Simulation summary

triclinic Cd2Mg3ZnS6 (space group P1) | optB88-vdW+U | theoretical smallest direct gap: 2.304 eV
TaV5W2 (space group I4/mmm) | HISS | volume: 14.2 Å^3/atom
monoclinic InS (space group C2/m) | r2SCAN+D3(BJ) | average nearest-neighbor distance at the 3-coordinate S site: 2.538 Å
trigonal InAl2BP4 (space group P3m1) | r²SCAN | volume: 19.6 Å^3/atom
rhombohedral Sr2AuO2Br (space group R-3m), with the lattice vectors of Sr2AgO2Br | GGA-PBEsol | lowest ω_opt(Γ) (< 0 if imaginary): 50.82 cm^-1 | orientationally averaged electronic relative permittivity εr,∞: 4.026 | directionally averaged long-wavelength refractive index: 2.006 | Δn (ne − no): -0.012
trigonal ordered Mg0.125Cd0.5Hg0.375Se (space group P3m1) | GGA-PBEsol | lowest ω_opt(Γ) (< 0 if imaginary): 14.14 cm^-1 | orientation-averaged phonon thermal conductivity at 300 K: 1.590 W/(m·K) | lattice thermal conductivity perpendicular to the c axis at 300 K: 1.797 W/(m·K) | lattice thermal conductivity in the c direction at 300 K: 1.177 W/(m·K) | average κL at 300 K (isotopically pure): 1.607 W/(m·K)
cubic K2SiH6 (space group Fm-3m) | r2SCAN0 | theoretical band gap: 4.11 eV
tetragonal AlNiCu4 (space group P4/mmm) | SevenNet-l3i5 (machine-learned potential) | volume: 12.1 Å^3/atom
trigonal BaScCu2Si2 (space group P-3m1) | HSE | theoretical band gap: 0.00 eV
tetragonal ordered MgS0.5Se0.25Te0.25 (space group I-42m) | LDA | volume: 25.7 Å^3/atom
monoclinic ZnN6 (space group P2_1/c) | rVV10 | lowest ω_opt(Γ) (< 0 if imaginary): 31.24 cm^-1
orthorhombic SrCu3O4 (space group Cmmm), uniaxial strain ε = -1% along [010] | r²SCAN | longest Sr bond length in the first coordination shell: 2.636 Å | average transverse strain: 0.300 %